First-principles data

Within r2SCAN, diffusion of the pair of substitutional As and a vacancy on Si sites along the Σ7 (321)[-111] symmetric tilt grain boundary in diamond-cubic Si (charge state q = 0) (remark: not checked against measurements) is found to have a segregation energy from the same defect in bulk Si (negative if bound) of -2.44 eV.